Computed values

With rev-vdW-DF2 with spin-orbit coupling, we obtain for a bilayer of WSiGeN4 (N-Ge-N-W-N-Si-N from the bottom) on WSiGeN4 (N-Si-N-W-N-Ge-N from the bottom) in AbBcBbA BcCaCcB stacking (sites lettered from the bottom, anions in capitals) (remark: not checked against measurements) a valence band maximum at the Γ point with respect to the top-surface vacuum level of -5.063 eV, a projected weight of the highest-energy valence band state on layer 1 from the bottom of 66 %, a projected weight of the highest-energy valence band state on layer 2 from the bottom of 34 %, a K-valley conduction band edge Ec relative to the vacuum level on the upper side of -3.587 eV, a projected weight of the lowest-energy conduction band state on layer 1 from the bottom of 0.00 % and a projected weight of the lowest-energy conduction band state on layer 2 from the bottom of 100 %.

Calculations on an α-In2Se3-type monolayer of Ga2Se2Te (Se-Ga-Se-Ga-Te from the bottom) (polar form: fourfold metal down, structure: reversed, fourfold metal up, lattice of the polar form) with PBEsol (remark: not checked against measurements) yield a vacuum-aligned VBM (upper-side vacuum) of -4.795 eV and an EC − E_vac,top of -3.598 eV.